Calculated properties

hexagonal BN, V_B, at the measured lattice, charge -1, spin 1, about D3h symmetry, nucleus: B with 3 N at 1.44 to 1.45 Å, 2.81 Å from the atom with the most spin, mean of 3 alike / PBEsol on HSE06 geometries / isotropic ¹¹B hyperfine coupling a: -0.82 MHz / axial ¹¹B hyperfine coupling b (A∥ = a + 2b): 0.50 MHz / quadrupole coupling eQVzz/h of ¹¹B: 3.38 MHz / net spin on the atom (in its Voronoi cell): -0.002 electrons